Calculations on Ag3Pd3InSb [Imm2] (-1.2% biaxial strain in the (010) plane) with hybrid DFT (HSE06) yield a near-Fermi-level density of states (DOS, window half-width ≈ 0.2 eV) of 0.290 states/eV per atom, a strain energy per atom of 2.774 meV/atom and a mean in-plane normal stress in the tension-positive convention of -2.216 GPa.

Calculations on GaHg3Sr [I4mm, no. 107] with MACE-MPA-0 (machine-learned potential) (remark: without LO-TO splitting) yield a highest-frequency Γ mode without LO–TO splitting of 145 cm⁻¹.

Calculations on CuV3 [Pm-3m, no. 221] with PET-OMAD-S (machine-learned potential) yield a lowest zone-center optical phonon frequency (negative if imaginary) of 191.0 cm⁻¹.

Calculations on Ni2Co3 [R-3m, no. 166] with EAM (force field) yield a polycrystalline shear modulus in the Voigt-Reuss-Hill approximation of 70.05 GPa, a VRH-averaged elastic modulus E of 185.8 GPa, an elastic constant C11 of 300.9 GPa, an elastic constant C12 of 129.5 GPa, an elastic constant C13 of 104.5 GPa and an elastic constant C33 of 322.8 GPa.

With DFT (r2SCAN), we obtain for MoTlF6 [Fm-3m] a lattice constant a of 9.339 Å, a volumetric mass density of 3.379 g cm⁻³ and an average nearest-neighbor distance ⟨dNN⟩ of 2.004 Å.

With PET-OMat-S (machine-learned potential), we obtain for K3TeO4F [P-43m] a volume per atom of 21 Å3/atom.

With DFT (r2SCAN), we obtain for ordered Sn0.5Ge0.5 [Amm2, no. 38] (uniaxial [100] strain of -0.5%) a lattice constant a of 5.517 Å, a unit-cell edge length b of 10.68 Å, a c of 6.287 Å, a volumetric mass density of 6.859 g cm⁻³, an average nearest-neighbor distance ⟨dNN⟩ of 2.731 Å and a smallest first-neighbour distance of tin of 2.757 Å.

With SCAN, we obtain for ordered YTa0.5Nb0.5Sn [P-4m2, no. 115] an enthalpy of formation of -0.5 eV per atom.

With SevenNet-0 (machine-learned potential), we obtain for BiMgKI6 [P312, no. 149] (at 3 GPa) a volume per atom of 39 Å3/atom.

With DFT-PBEsol, we obtain for ordered Ga2Se0.5Te2.5 [Imm2, no. 44] a near-Fermi-level density of states (DOS, window half-width ≈ 0.2 eV) of 0.452 states/eV per atom.

With HSE06+D3(BJ), we obtain for α-As (uniaxial [11-20] strain of +4.5%) (remark: doubtful: the k-mesh, or the interpolation on it, may be too coarse) a near-Fermi-level density of states (DOS, window half-width ≈ 0.2 eV) of 0.052 states/eV per atom.

With PET-OMat-S+D3(BJ) (machine-learned potential), we obtain for Zn3Cd3SSe5 [P3m1, no. 156] an enthalpy of formation of -0.6 eV per atom.

Calculations on C12H12Br2Cl2AuN2 [P-1] (-1.2% uniaxial strain along [100]) with r²SCAN+D3(BJ) yield a maximum distance from Cl to its first-shell neighbors of 1.720 Å.

Calculations on InRu2Ta [Fm-3m, no. 225] (+4.5% shear deformation between [110] and [001]) with DFT (LDA) yield a calculated Eg of 0.0 eV.

Calculations on NiMnYP2 [I-4m2, no. 119] with PBEsol+DMFT yield a max. long-lived d moment (PM state) of 0.910 μB, a max. d-shell μ_inst of 2.048 μB and a quasiparticle mass enhancement of 1.827.

With r²SCAN+SOC, we obtain for K3RhClF5 [Cm] a calculated direct gap Eg,dir of 2.434 eV.

With DFT-PBEsol, we obtain for Rb3NiO2 [P42/mnm] (no spin) a near-Fermi-level density of states (DOS, window half-width ≈ 0.4 eV) of 0.928 states/eV per atom and a relative energy E_rel (FM-initialized state taken as zero) of 202.1 meV per Ni atom.

With DFT-PBEsol, we obtain for CsMg4SbP2 [P4/mmm] an enthalpy of formation of -0.6 eV per atom.

With hybrid DFT (HSE06), we obtain for ordered LaTa0.5Nb0.5N2O [Pm, no. 6] a calculated direct gap Eg,dir of 2.488 eV.

Calculations on AuCeOS [Cmme, no. 67] with DFT (r2SCAN) yield a calculated Eg of 0.0 eV.

With SCAN, we obtain for Cs2SnCl2At2 [I4/mmm] a me* of 0.29 m_0.

With DFT (LDA), we obtain for ordered IrNiGe1.5Si0.5 [Pm, no. 6] ((010)-plane biaxial strain: +3%) a volume per atom of 14 Å3/atom.

With DFT-PBEsol, we obtain for ScCuMg2S4 [I-42m, no. 121] a hole effective mass mh* harmonically averaged over directions of 1.768 m_0, a polycrystalline shear modulus in the Voigt-Reuss-Hill approximation of 16.04 GPa, a VRH-averaged elastic modulus E of 44.54 GPa, an elastic constant C11 of 77.87 GPa and an elastic constant C12 of 58.76 GPa.

Calculations on Mg2Ir2Ga3 [C2/m] with DFT-PBEsol yield a volume per atom of 17 Å3/atom.

With DFT (LDA), we obtain for IrNi2Mn3Si6 [C2/m, no. 12] (remark: doubtful: it includes the strain energy of another functional's geometry) an enthalpy of formation of -0.5 eV per atom.

Calculations on Pb2Al6Mn [P-62m, no. 189] with MACE-MPA-0 (machine-learned potential) (remark: doubtful: it relaxed to a cell whose proportions differ from the given one's by over 8%) yield a B0 of 56 GPa.

Calculations on Al5Co4Ru [P4/mmm, no. 123] with DFT-PBEsol yield a B0 of 197 GPa.

With DFT (r2SCAN), we obtain for kesterite-type ZnCu2GeTe4 (at 6 GPa) a lattice constant a of 5.847 Å, a c of 11.63 Å, a volumetric mass density of 6.475 g cm⁻³, an average nearest-neighbor distance ⟨dNN⟩ of 2.503 Å, a smallest first-neighbour distance of copper of 2.478 Å and a maximum distance from Cu to its first-shell neighbors of 2.499 Å. Experiment gives ZnCu2GeTe4 (stannite, I-42m) at ambient pressure a density of 6.067 g/cm³ (300 K, X-ray).

Calculations on BiBa4Te2Br [I4/mmm, no. 139] with PET-OMAD-S+D3(BJ) (machine-learned potential) yield a lowest zone-center optical phonon frequency (negative if imaginary) of 36.37 cm⁻¹.

Calculations on PtBa4P [P2/m, no. 10] with PET-OMat-S (machine-learned potential) yield an enthalpy of formation of -0.7 eV per atom.

Calculations on SrZrO3 [Pnma] (+1% biaxial strain in the (100) plane) with vdW-DF3-opt2 yield a calculated Eg of 3.7 eV.

Calculations on Zn2BeSe2Te [P3m1, no. 156] ((10-10)-plane biaxial strain: +1.5%) with DFT-PBEsol yield a hole effective mass mh* harmonically averaged over directions of 0.285 m_0, a strain energy per atom of 3.540 meV/atom and a mean in-plane normal stress in the tension-positive convention of 1.746 GPa.